Computed values

the formation of [Ag(NO3)2(H2O)2]⁻ from [Ag(NO3)(H2O)3] and NO3⁻ in aqueous solution with release of H2O (ligand, in any protonation state: nitrate) was studied in r2SCAN-D4/SMD//B3LYP-D4 with no outer waters (remark: the same calculation in ωB97M-V/SMD missed its lab check; the method's mean absolute error on like measurements is 10.1 log units), where its log10 of the binding constant at 25 °C equals -0.1.
Within ωB97M-V/SMD//B3LYP-D4 with 12 explicit outer waters, the aqueous equilibrium [Co(C2H4NO2)2(H2O)2] + C2H4NO2⁻ ⇌ [Co(C2H4NO2)3]⁻ + 2 H2O (ligand, in any protonation state: glycinate) (remark: this method missed its lab check; the method's mean absolute error on like measurements is 2.5 log units) is found to have a log10 of the binding constant at 25 °C of 3.7 and a standard Gibbs energy of reaction at 25 °C of -21.0 kJ/mol.
Within ωB97M-V/SMD//B3LYP-D4 with no outer waters, the aqueous equilibrium [Co(H2O)6]³⁺ + C5H7O2⁻ ⇌ [Co(C5H7O2)(H2O)4]²⁺ + 2 H2O (ligand, in any protonation state: acetylacetonate) (remark: this method missed its lab check; the method's mean absolute error on like measurements is 9.3 log units) is found to have a log10 of the binding constant at 25 °C of 31.1 and a standard Gibbs energy of reaction at 25 °C of -177.7 kJ/mol.
Within PBE0-D3(BJ)/SMD//B3LYP-D4 with no outer waters, [Au(C2H3N3)(H2O)]⁺(aq) + C2H3N3(aq) ⇌ [Au(C2H3N3)2]⁺(aq) + H2O (ligand, in any protonation state: 1,2,4-triazole) (remark: the same calculation in ωB97M-V/SMD missed its lab check; the method's mean absolute error on like measurements is 10.0 log units) is found to have a log10 of the binding constant at 25 °C of 9.2.
the reaction [Ce(H2O)8]³⁺ + C5HF6O2⁻ ⇌ [Ce(C5HF6O2)(H2O)6]²⁺ + 2 H2O in aqueous solution (ligand, in any protonation state: hexafluoroacetylacetonate) was studied in r2SCAN-D4/SMD//B3LYP-D4 with 12 explicit outer waters (remark: the same calculation in ωB97M-V/SMD missed its lab check; the method's mean absolute error on like measurements is 2.9 log units; Ce's f orbital was held fixed, which can move it by several kJ/mol), where its log10 of the binding constant at 25 °C equals 7.8.
aqueous complex formation ([Sc(C2H5NO2)(OH)(H2O)4]^2+ + C2H4NO2^- = [Sc(C2H4NO2)2(H2O)3]^+ + 2 H2O) (ligand, in any protonation state: glycinate) was studied in ωB97M-V/C-PCM//B3LYP-D4 with no outer waters (remark: the same calculation in ωB97M-V/SMD missed its lab check), where its log10 of the binding constant at 25 °C equals 14.6.
Within PBE0-D3(BJ)/SMD//B3LYP-D4 with 12 explicit outer waters, the aqueous complexation reaction [Cu(C3H4N2)2(H2O)3]2+ + C3H4N2 = [Cu(C3H4N2)3(H2O)2]2+ + H2O (ligand, in any protonation state: imidazole) (remark: the same calculation in ωB97M-V/SMD missed its lab check; the method's mean absolute error on like measurements is 3.3 log units) is found to have a log10 of the binding constant at 25 °C of 4.8.
Within ωB97M-V/SMD//B3LYP-D4 with 12 explicit outer waters, the reaction [V(H2O)6]³⁺ + C5H7O2⁻ ⇌ [V(C5H7O2)(H2O)4]²⁺ + 2 H2O in aqueous solution (ligand, in any protonation state: acetylacetonate) (remark: this method missed its lab check; the method's mean absolute error on like measurements is 2.5 log units) is found to have a log10 of the binding constant at 25 °C of 12.6 and a standard Gibbs energy of reaction at 25 °C of -72.0 kJ/mol.
the aqueous-phase reaction [Cd(C2H8N2)(H2O)4]²⁺ + C2H8N2 → [Cd(C2H8N2)2(H2O)2]²⁺ + 2 H2O (ligand, in any protonation state: ethylenediamine) was studied in DLPNO-CCSD(T)/CBS//B3LYP-D4 plus ωB97M-V/SMD solvation with no outer waters (remark: the same calculation in ωB97M-V/SMD missed its lab check; the method's mean absolute error on like measurements is 9.5 log units), where its log10 of the binding constant at 25 °C equals 10.3.
the aqueous-phase complex formation equilibrium [Ir(H2O)6]³⁺ + C2H3O2⁻ ⇄ [Ir(C2H3O2)(H2O)5]²⁺ + H2O (ligand, in any protonation state: acetate) was studied in PBE0-D3(BJ)/SMD//B3LYP-D4 with no outer waters (remark: the same calculation in ωB97M-V/SMD missed its lab check; the method's mean absolute error on like measurements is 10.0 log units), where its log10 of the binding constant at 25 °C equals 18.0.
Within ωB97M-V/SMD//B3LYP-D4 with no outer waters, the aqueous-phase ligand substitution [Zn(H2O)6]²⁺ + C5H7NO4²⁻ → [Zn(C5H7NO4)(H2O)3] + 3 H2O (ligand, in any protonation state: L-glutamate) (remark: this method missed its lab check; the method's mean absolute error on like measurements is 9.3 log units) is found to have a log10 of the binding constant at 25 °C of 16.4 and a standard Gibbs energy of reaction at 25 °C of -93.8 kJ/mol.
Within ωB97M-V/SMD//B3LYP-D4 with no outer waters, the aqueous-phase complex formation equilibrium [Mn(H2O)6]³⁺ + C2H4NO2⁻ ⇄ [Mn(C2H5NO2)(OH)(H2O)4]²⁺ + H2O (ligand, in any protonation state: glycinate) (remark: this method missed its lab check; the method's mean absolute error on like measurements is 9.3 log units) is found to have a log10 of the binding constant at 25 °C of 29.9 and a standard Gibbs energy of reaction at 25 °C of -170.5 kJ/mol.